## bare ruthenium(0001), reaction Ru(tmm)(CO)3 → Ru(tmm)(CO)3* (between the inhibitors; Ru(tmm)(CO)3 = tricarbonyl(trimethylenemethane)ruthenium) at a full inhibitor layer of (dimethylamino)trimethylsilane (bound by SiMe3(NMe2) → SiC5H14N* + ½ H2; 1.9 per nm²), 1.57 nm² supercell
r2SCAN+rVV10 results
remark: not checked against measurements; the inhibitors move aside, over an unknown barrier
reaction energy from the separated reactants to the adsorbed products: -2.16 eV

## P2* dissociation to 2 P* on Mo(110)
rev-vdW-DF2 results
remark: not checked against measurements
ΔE_rxn (species adsorbed separately): -1.41 eV